Simulation summary

Within DFT-PBEsol, a neutral O interstitial defect in LiPdH (space group No. 123) (vs. pure elements, 48 atoms/cell) is found to have a defect formation energy of -2.30 eV. A neutral In-on-Pt antisite (site 2 of 4) in Ti2Pt9In (space group P4/mmm) (24-atom cell, from the pure elements) was studied in DFT (r2SCAN), where its defect formation energy equals 0.86 eV. Within hybrid DFT (HSE06), a neutral Ti vacancy in Rb2TiBrI5 (space group I4mm) (36-atom cell, from the pure elements) (remark: doubtful: the cell's symmetry or starting geometry may have kept it from a lower structure) is found to have a defect formation energy of 5.45 eV. Within DFT (r2SCAN), a neutral Ga vacancy in La3In3Ga (space group P-1) (28-atom cell, from the pure elements) is found to have a defect formation energy of 2.00 eV. Within DFT-PBEsol, a neutral Rh vacancy in YRh4NiGa2 (space group P4/mmm) (32-atom cell, from the pure elements) is found to have a defect formation energy of 1.15 eV. Within DFT (r2SCAN), neutral interstitial P in K3NaP2O6F2 (space group No. 164) (vs. pure elements, 42 atoms/cell) is found to have a defect formation energy of 4.59 eV. Neutral interstitial Cu in K4AuCuAs2 (space group No. 12) (vs. pure elements, 32 atoms/cell) was studied in r²SCAN+SOC (remark: doubtful: it includes the strain energy of another functional's geometry), where its defect formation energy equals 2.23 eV. The neutral C vacancy (site 2 of 5) in ordered Ta0.5Nb0.5C (space group No. 2) (vs. pure elements, 32 atoms/cell) was studied in DFT (r2SCAN), where its defect formation energy equals 0.48 eV. The neutral Cd vacancy (site 1 of 2) in CdZn2O3 (space group No. 6) (vs. pure elements, 24 atoms/cell) was studied in SevenNet-0+D3(BJ) (machine-learned potential), where its defect formation energy equals 4.74 eV. Within r²SCAN+SOC, a neutral Ca vacancy in CaAgBi (space group Cmc21) (24-atom cell, from the pure elements) (remark: doubtful: it includes the strain energy of another functional's geometry) is found to have a defect formation energy of 2.42 eV. A neutral In vacancy in Pd5CuIn2 (space group Pbam) (32-atom cell, from the pure elements) was studied in SG4 (remark: doubtful: it includes the strain energy of another functional's geometry), where its defect formation energy equals 3.67 eV. A neutral Y vacancy in YCuSi (space group P4/nmm) (24-atom cell, from the pure elements) was studied in hybrid DFT (HSE06) (remark: doubtful: it includes the strain energy of another functional's geometry), where its defect formation energy equals 4.19 eV. A neutral Sn-on-S antisite (site 4 of 6) in Mo2SnS6 (space group P3m1) (36-atom cell, from the pure elements) was studied in DFT (LDA) (remark: doubtful: it includes the strain energy of another functional's geometry), where its defect formation energy equals 2.67 eV. Within MS-PBEl, the neutral Sn vacancy (site 4 of 4) in MgCdSn4O6 (space group No. 8) (vs. pure elements, 36 atoms/cell) (remark: doubtful: it includes the strain energy of another functional's geometry) is found to have a defect formation energy of 1.94 eV. The neutral C vacancy (site 1 of 4) in SnSi3C2Ge2 (space group No. 156) (vs. pure elements, 48 atoms/cell) was studied in r²SCAN+D3(BJ), where its defect formation energy equals 0.64 eV. Neutral antisite Al on the Sb sublattice in ordered AlAs0.2Sb0.8 (space group No. 82) (vs. pure elements, 40 atoms/cell) was studied in DFT-PBEsol (remark: doubtful), where its defect formation energy equals 2.56 eV. Neutral antisite Sr on the K sublattice in K2SrZn2S4 (space group No. 12) (vs. pure elements, 27 atoms/cell) was studied in SevenNet-0 (machine-learned potential), where its defect formation energy equals -1.04 eV. Within MACE-MPA-0 (machine-learned potential), the neutral Ge vacancy (next to 5 Ge, 4 Ti and 1 V) in Ti2VGe6 (space group No. 21) (vs. pure elements, 36 atoms/cell) is found to have a defect formation energy of 1.24 eV. Within DFT (r2SCAN), a neutral B interstitial in MoCrPt14 (space group P4/mmm) (32-atom cell, from the pure elements) is found to have a defect formation energy of 0.22 eV. Within DFT-PBEsol, a neutral Te-on-Ge antisite (site 5 of 6) in Ge6STe5 (space group P1) (24-atom cell, from the pure elements) (remark: doubtful) is found to have a defect formation energy of 0.95 eV. A neutral Sn vacancy (site 1 of 4) in Sn4S5Te3 (space group P3m1) (36-atom cell, from the pure elements) was studied in DFT (LDA) (remark: doubtful: it includes the strain energy of another functional's geometry), where its defect formation energy equals 4.34 eV. A neutral Si vacancy in Hg2SiS4 (space group I-4) (35-atom cell, from the pure elements) was studied in PET-MAD-S 1.6 (machine-learned potential), where its defect formation energy equals 4.21 eV. A neutral Pt vacancy (site 3 of 4) in NbPt9Zn2 (space group P4/mmm) (24-atom cell, from the pure elements) was studied in DFT (r2SCAN), where its defect formation energy equals 1.70 eV. Within r²SCAN+rVV10, a neutral S vacancy in LuSBr (space group Pmmn) (24-atom cell, from the pure elements) is found to have a defect formation energy of 5.28 eV.